Simulation summary

[r²SCAN] Y12Rh6In [Im-3]: number of electrons in occupied 5p states per In atom = 2.7, DOS-weighted average of E − E_F over occupied In 5p states = -1.35 eV
[r2SCAN shifted to the HSE06 gap] SrGeV2O8 [C2/m]: E_onset (direct absorption, α = 1/μm) = 4.98 eV, calculated absorption onset energy minus bandgap = 0.36 eV, E_onset (direct absorption, α = 10/μm) = 5.07 eV, coefficient of direct absorption for 589 nm light = 0.00 per μm, maximum theoretical PV efficiency for a 0.5-micrometer-thick absorber (direct absorption only) = 0.0 %
[r²SCAN] tetragonal intermetallic MgZr2Mn [P4/mmm]: C_abs/V of a small sphere in water (400–700 nm) = 16 μm²/μm³, C_abs/V of a small sphere in water (700–1350 nm) = 4.9 μm²/μm³
[r²SCAN] BaSrGa2Ge2 [P63/mmc]: Ge-site V_zz = -2.64 ×10²¹ V/m², germanium electric field gradient (EFG) asymmetry parameter = 0.00, absolute value of the nuclear quadrupole coupling constant of germanium = 12.5 MHz, highest pure quadrupole resonance frequency of germanium = 2.08 MHz